crystal; space group; case; functional; remark; surface energy σ [J/m²]
MoSi2(001) slab; Pnma, orthorhombic; 16.7 Å film; r2SCAN meta-GGA; -; 2.76
FeSi(110) slab; Pm-3m, cubic; 17.4 Å film; rMS-RPBEl; doubtful: it includes the strain energy of another functional's geometry; 1.95
LaPtPdGa2(100) slab; P4/nmm, tetragonal; 8.6 Å film; PET-OMat-S (machine-learned potential); -; 0.97
damiaoite (PtIn2); -; (311) surface plane, 7.7 Å film; HSE06 hybrid DFT; doubtful: it includes the strain energy of another functional's geometry; 1.17
RbLiRhF6; P312; (11-20) surface, 7.9 Å film; r2SCAN meta-GGA; -; 0.80
Ba6Au2Al(100) slab; Fmmm, orthorhombic; 8.5 Å film; HISS; doubtful: it includes the strain energy of another functional's geometry; 0.38
Mn2AuC; R-3m; (11-20) surface, 4.3 Å film; HSE06 hybrid DFT; doubtful: it includes the strain energy of another functional's geometry; 1.53
SrSeO3; P21/m; (001) surface, 6.2 Å film; r2SCAN meta-GGA; -; 0.31
LiTiSi2O6; C2/c; (001) surface, 5.0 Å film; DFT (PBEsol); -; 1.53
Ti3Ru(110) slab; P4/mmm, tetragonal; 4.3 Å film; HSE06 hybrid DFT; doubtful: it includes the strain energy of another functional's geometry; 2.05
MnNi2Cu(100) slab; I4/mmm, tetragonal; 7.2 Å film; r2SCAN meta-GGA; -; 2.09
YHOSe; P21/m; (100) surface, 10.3 Å film; SevenNet-0 (machine-learned potential); -; 0.44